DFT results

At the DFT-PBEsol level, silver zirconium chloride (Ag₂ZrCl₆) [R3̄, no. 148] (remark: doubtful) shows an electron band mass of 1.42 m_0.
At the vdW-DF3-opt2 level, Li₂Ca₂SeTeF₂ [P4mm, no. 99] shows an electron band mass of 0.39 m_0.
At the DFT (LDA) level, RhCaO₆Br [P312, no. 149] (remark: doubtful) shows an electron band mass of 1.64 m_0.
At the DFT-PBEsol level, yttrium indium aluminum nitride (Y₄InAl₂N₇) [R3m, no. 160] shows an electron band mass of 0.39 m_0.